Within LAK on r2SCAN geometries, a Ga atom (bonded to 4 O at 1.82 to 1.90 Å) in amorphous InGaZnO4 (cooled at 3 K/ps) (defect-free, quenched sample 2) (remark: such values missed their lab check; a learned potential made the glass; the sign means little, as η is near 1) is found to have a ⁷¹Ga QCC (C_Q) of 17.2 MHz.